Simulation summary

We ran LAK on r²SCAN geometries on an O atom (bonded to 2 In and 1 Ga; 3.17 Å from the defect) at interstitial H (charge -1; as H on metal; nearest metals Ga at 1.9 Å, Ga at 2.0 Å, In at 2.0 Å, Zn at 2.6 Å and In at 3.3 Å) in amorphous indium gallium zinc oxide with an atomic ratio of In:Ga:Zn = 2:3:1 (remark: such values missed their lab check; a learned potential made the glass; usually not the lowest form at this charge) and found that its quadrupole coupling C_Q of ¹⁷O is 4.92 MHz. We ran LAK on r²SCAN geometries on an O atom (bonded to 1 In and 2 Ga at 1.82 to 2.07 Å) in amorphous indium-gallium oxide (1:1 In:Ga) (quenched structure 5, no defects) (remark: such values missed their lab check; a learned potential made the glass) and found that its quadrupole coupling C_Q of ¹⁷O is 4.46 MHz. When an O atom (bonded to 3 Ga; 3.26 Å from the defect) at interstitial H (charge -1; as H on metal; nearest metals Ga at 1.5 Å, In at 2.3 Å, Ga at 2.3 Å, Ga at 3.5 Å and Ga at 3.5 Å) in amorphous indium-gallium oxide (1:5 In:Ga) is calculated with LAK on r²SCAN geometries (remark: such values missed their lab check; a learned potential made the glass; usually not the lowest form at this charge; includes a lasting rearrangement of the glass), the quadrupole coupling C_Q of ¹⁷O is 5.46 MHz. We ran HSE06 on r²SCAN geometries on an O atom (bonded to 2 In and 1 Ga; 3.40 Å from the defect) at an O vacancy (charge 0; the missing O was bonded to 2 In and 2 Ga; nearest metals In at 1.8 Å, Ga at 2.1 Å, Ga at 2.1 Å, In at 2.6 Å and Ga at 3.3 Å) in amorphous indium-gallium oxide (1:2 In:Ga) (remark: such values missed their lab check; a learned potential made the glass) and found that its quadrupole coupling C_Q of ¹⁷O is 5.96 MHz. When an O atom (bonded to 3 Ga; 2.57 Å from the defect) at an O vacancy holding two H (charge 0; as two H on metals; the missing O was bonded to 3 Ga; nearest metals Ga at 1.8 Å, Ga at 1.9 Å, Ga at 2.0 Å, Ga at 2.8 Å and Ga at 3.2 Å) in Ga$_2$O$_3$ with an amorphous structure is calculated with DFT (r2SCAN) (remark: such values missed their lab check; a learned potential made the glass), the quadrupole coupling C_Q of ¹⁷O is 3.26 MHz and the field-gradient asymmetry η is 0.29. When an O atom (bonded to 3 In; 3.46 Å from the defect) at an O vacancy holding two H (charge 0; as two H on metals; the missing O was bonded to 3 In; nearest metals In at 2.0 Å, In at 2.1 Å, In at 2.2 Å, In at 3.3 Å and Zn at 3.3 Å) in amorphous indium-zinc oxide (5:1 In:Zn) is calculated with HSE06 on r²SCAN geometries (remark: such values missed their lab check; a learned potential made the glass), the quadrupole coupling C_Q of ¹⁷O is 3.83 MHz. When an O atom (bonded to 3 In and 1 Zn at 1.98 to 2.27 Å) in amorphous indium gallium zinc oxide with an atomic ratio of In:Ga:Zn = 2:1:3 (quenched structure 5, no defects) is calculated with LAK on r²SCAN geometries (remark: such values missed their lab check; a learned potential made the glass), the quadrupole coupling C_Q of ¹⁷O is -2.41 MHz. We ran r²SCAN with semicore states on an O atom (bonded to 2 In and 1 Ga at 1.79 to 2.17 Å) in amorphous indium-gallium oxide (2:1 In:Ga) (quenched structure 5, no defects) (remark: such values missed their lab check; a learned potential made the glass) and found that its quadrupole coupling C_Q of ¹⁷O is 5.01 MHz. We ran HSE06 on r²SCAN geometries on an O atom (neighbours In at 2.11 Å (which has 5 O), In at 2.18 Å (5 O), In at 2.27 Å (6 O), In at 2.27 Å (6 O); 2.71 Å from the defect) at an O vacancy (charge 0; the missing O was bonded to 4 In; nearest metals In at 2.0 Å, In at 2.1 Å, In at 2.3 Å, In at 2.8 Å and In at 3.4 Å) in In$_2$O$_3$ with an amorphous structure (remark: such values missed their lab check; a learned potential made the glass; the structure isn't a minimum in HSE06; it may ionize in a larger cell; the sign means little, as η is near 1) and found that its quadrupole coupling C_Q of ¹⁷O is -1.90 MHz and its field-gradient asymmetry η is 0.89. We ran DFT (r2SCAN) on an O atom (bonded to 1 In and 3 Zn; 3.35 Å from the defect) at interstitial H (charge +1; as a hydroxyl; nearest metals In at 2.5 Å, In at 2.6 Å, Zn at 2.6 Å, In at 2.7 Å and Zn at 2.7 Å) in amorphous In-Ga-Zn oxide (In:Ga:Zn = 5:1:3) (remark: such values missed their lab check; a learned potential made the glass) and found that its quadrupole coupling C_Q of ¹⁷O is 2.81 MHz and its field-gradient asymmetry η is 0.82. We ran r²SCAN with semicore states on an O atom (bonded to 1 In and 2 Ga at 1.84 to 2.19 Å) in amorphous indium gallium zinc oxide with an atomic ratio of In:Ga:Zn = 1:4:1 (quenched structure 4, no defects) (remark: such values missed their lab check; a learned potential made the glass) and found that its quadrupole coupling C_Q of ¹⁷O is 4.82 MHz. We ran HSE06 on r²SCAN geometries on an O atom (bonded to 4 In; 3.71 Å from the defect) at interstitial H (charge -1; as H on metal; nearest metals In at 1.8 Å, In at 3.1 Å, In at 3.4 Å, In at 3.5 Å and In at 3.5 Å) in amorphous indium gallium zinc oxide with an atomic ratio of In:Ga:Zn = 4:1:1 (remark: such values missed their lab check; a learned potential made the glass; usually not the lowest form at this charge) and found that its quadrupole coupling C_Q of ¹⁷O is -3.61 MHz.